Calculated properties

Formula, Symmetry, Method, Result
monoclinic Ba12InC18H4, "C2/m, No. 12", r2SCAN+rVV10, average partial charge on barium by Bader partitioning 1.40 e; average partial charge on indium by Bader partitioning -1.23 e; average partial charge on carbon by Bader partitioning -0.71 e; average partial charge on hydrogen by Bader partitioning -0.72 e
tetragonal CoH5Sr2, "I4mm, No. 107", r2SCAN, calculated electronic band gap 0.44 eV